Calculated properties

tetragonal WSi<sub>2</sub> (I4/mmm), off-center H on the W site | RPBE + defect scattering theory (remark: not checked against measurements; only the initial slope, as a whole at.% may add far less; spin-orbit coupling would change it) | orientationally averaged specific residual resistivity (dilute limit): 61.5 μΩ cm per at.%
monoclinic AlAu (P2<sub>1</sub>/m), Al vacancy defect (Vac<sub>Al</sub>), Al site at Wyckoff position 2e, nearest neighbor is Au at 2.61 Å, cell angle β = 92° | PBEsol + defect scattering theory (remark: not checked against measurements) | orientationally averaged specific residual resistivity (dilute limit): 11.8 μΩ cm per at.%
orthorhombic AlCu<sub>3</sub> (Pmmn), interstitial O atom (O<sub>i</sub>), with b the longer of the a and b axes | r²SCAN + defect scattering theory (remark: not checked against measurements) | orientationally averaged specific residual resistivity (dilute limit): 11.3 μΩ cm per at.% | residual resistivity increase per at.% of defects along [100], dilute limit: 8.91 μΩ cm per at.% | Δρ<sub>0</sub>,b/c in the dilute limit: 12.8 μΩ cm per at.% | specific residual resistivity along the c axis (dilute limit): 12.2 μΩ cm per at.%
cubic CoSi<sub>2</sub> (Fm-3m), interstitial Cu atom (Cu<sub>i</sub>) | PBEsol + defect scattering theory (remark: not checked against measurements) | Δρ<sub>0</sub>/c in the dilute limit: 7.17 μΩ cm per at.%